{"formula": "Ca4GeN4", "sg": "P2_1/c, monoclinic", "xc": "r2SCAN", "total magnetic moment per atom [μ_B/atom]": 0.0}
{"formula": "CaMg3C4O12", "sg": "R32, rhombohedral", "xc": "r2SCAN", "total magnetic moment per atom [μ_B/atom]": 0.0}